DFT results

N at the (10-13)[1-210] symmetric tilt grain boundary in hcp Ru, one solute atom per 0.67 nm² by PBEsol (remark: the same calculation in r2SCAN missed its lab check) => energy change on moving the solute from an interstitial site in bulk Ru to the most stable segregation site -1.34 eV
amorphous SiO2 with 4.1 OH per nm², reaction Ru(chd)(CO)3 → Ru(chd)(CO)2* + CO (Ru(chd)(CO)3 = tricarbonyl(1,3-cyclohexadiene)ruthenium) at a full inhibitor layer of butylphosphonic acid (bound by BuPO3H2 + OH* → PC4H10O3* + H2O; 3.4 per nm²), less one molecule per cell,, 1.45 nm² cell, gas at 10 Pa by transition-state theory on HSE06-D3(BJ)//r²SCAN+rVV10 (remark: not checked against measurements; from a constrained structure, not a true saddle; one patch of a glass that a learned potential made; the slab has a lower form; with estimated vibrations) => common logarithm of the net per-site reaction rate in s⁻¹ at 150 °C, competition from other reactions ignored -17.8, common logarithm of the net per-site reaction rate in s⁻¹ at 250 °C, competition from other reactions ignored -14.4, common logarithm of the net per-site reaction rate in s⁻¹ at 350 °C, competition from other reactions ignored -12.1
vacuum-separated ZrO2 (100) slab containing 6 cation layers and constructed from the monoclinic structure (space group P21/c), H2O adsorbed on both faces, 1 per 28 Å² on each by r²SCAN+rVV10 (remark: not checked against measurements) => effective coordination number (ECN) in cation layer 1 from the surface, top and bottom averaged 5.9, effective coordination number (ECN) in cation layer 2 from the surface, top and bottom averaged 6.7, effective coordination number (ECN) in cation layer 3 from the surface, top and bottom averaged 6.7
the aqueous cleavage of the Si-O bond of Si(OH)3-OSiH3 (a cluster model of SiO2) by HF2⁻, 2 further explicit waters, etchant at 1 mol/L, an alternative to the lowest path found, associative path by ωB97M-V/SMD//B3LYP-D4 (remark: this method missed its lab check) => Gibbs free energy barrier at 25 °C (largest rise from the reactants or any preceding minimum) 43.4 kJ mol⁻¹
TiSi2 (Cmcm), O trapped at a vacancy of Ti, O next to 3 Si by r2SCAN (remark: not checked against measurements) => E_b of interstitial O to the vacancy (no ZPE, E_b > 0 for attraction) 1.04 eV, interstitial O–vacancy binding energy including zero-point energy (positive = attractive) 1.05 eV
melt-quenched amorphous InGaZnO4 (quench rate 3 K/ps), H atom (of a hydroxyl; nearest O at 0.990 and 1.84 Å; its O has Zn at 2.02 Å (which has 4 O), In at 2.17 Å (5 O), In at 2.32 Å (5 O)) at interstitial H (charge -1; as a hydroxyl; nearest metals In at 2.5 Å, Zn at 2.6 Å, In at 2.6 Å, Ga at 2.8 Å and Zn at 2.8 Å) by r2SCAN (remark: such values missed their lab check, which had only other elements; a learned potential made the glass; it may ionize in a larger cell; metals trap two of the electrons, and in HSE06 such forms are almost never as stable as charge +1) => C_Q(²H) 0.220 MHz, η (EFG) 0.04
reaction MoO2(acac)2(g) + chd(g) → Mo(s) + C6H6(g) + 4 CH3CHO(g) + 2 CO(g), acac: acetylacetonate, chd: 1,3-cyclohexadiene by r²SCAN+rVV10//rev-vdW-DF2 (remark: this method missed its lab check, putting depositions too far uphill) => E_elec(products) − E_elec(reactants) 5.72 eV, Gibbs reaction energy at 200 °C, all gases at 1 bar each 1.32 eV, Gibbs reaction energy at 300 °C, all gases at 1 bar each 0.49 eV, Gibbs reaction energy at 400 °C, all gases at 1 bar each -0.32 eV
oxygen vacancy in a stack of (010)-oriented monoclinic HfO2 between two TiN(001) electrodes, distance to the outermost electrode plane 4.4 Å, interface 2, in HfO2 (monoclinic), coordination 4 Hf, sheet density 9.4×10¹³ cm⁻² by r2SCAN (remark: one site in one model) => Bader charge transfer from defect to electrode, in electrons gained by the electrode 0.00, shortest Hf-Hf distance across the vacancy 3.08 Å